First-principles data

[optB88-vdW//rev-vdW-DF2] breakdown of CH3C already adsorbed on molybdenum (321) into CH3* and adsorbed C (remark: not checked against measurements): ΔE of reaction with adsorbates at infinite separation = -0.27 eV